{"formula": "SbTe", "sg": "#164", "case": "Cr on the Sb site (site 3 of 3), on 1 of 18 sublattice sites", "xc": "rVV10", "net spin magnetic moment per cell [Bohr magnetons]": 3, "maximum atom-resolved spin moment [Bohr magnetons]": 3.359}
{"formula": "GaAlNP", "sg": "P3m1", "case": "neutral N vacancy, 36-atom cell", "xc": "r2SCAN", "average displacement of first-nearest-neighbor atoms away from the defect site [Å]": 0.032, "max. displacement of host atoms [Å]": 0.435}
{"formula": "ordered Zr3Mo0.5W1.5", "sg": "#38", "xc": "r2SCAN", "mean interatomic distance between molybdenum and its 8 nearest neighbouring atoms [Å]": 2.888}
{"formula": "LaH2I", "sg": "#166", "xc": "r2SCAN+D3(BJ)", "calculated minimum direct energy gap [eV]": 2.990}
{"formula": "Sn3ZnO4", "sg": "#38", "case": "ultrathin sheet, 1L", "xc": "LDA", "remark": "doubtful", "VBM depth below vacuum [eV]": 5.18}
{"formula": "RbMgRhCl6 (11-20)", "sg": "#149", "case": "9.4 Å thick", "xc": "TM", "calculated VBM–CBM gap [eV]": 1.10}
{"formula": "Sr5Mg (10-10)", "sg": "#189", "case": "12.1 Å thick", "xc": "PBEsol", "surface formation energy [J/m^2]": 0.43}
{"formula": "ordered Sn0.5Ge1.5O3", "sg": "#146", "xc": "HSE06", "remark": "doubtful: it includes the strain energy of another functional's geometry", "ΔH_mix relative to Sn2O3 (R-3) and Ge2O3 (R-3) [meV per atom]": 67.67}
{"formula": "Ge7C5", "sg": "Cm", "case": "Al substituting for Ge (site 5 of 7), 1 in 21", "xc": "MACE-MPA-0 (machine-learned potential)", "remark": "doubtful: it relaxed to a cell whose proportions differ from the given one's by over 8%", "ΔE_sub [eV]": -0.89}
{"formula": "TaNb2Mo3", "sg": "P4/mmm", "case": "(101) surface, 6.1 Å film", "xc": "r2SCAN+SOC", "density of states within about 0.2 eV of the Fermi energy [states/eV per atom]": 0.877}
{"formula": "PtPdNi2", "case": "(11-20) surface slab, thickness of about 8 Å, with substitution of the outermost Pd by Fe", "xc": "PBEsol", "density of states within about 0.2 eV of the Fermi energy [states/eV per atom]": 1.362, "near-EF spin polarization [%]": -67.18, "maximum atom-resolved spin moment [Bohr magnetons]": 3.229}
{"formula": "MgSn2Sb2 (110)", "sg": "#36", "case": "9.1 Å thick", "xc": "LDA", "electron affinity (EA) [eV]": 4.27}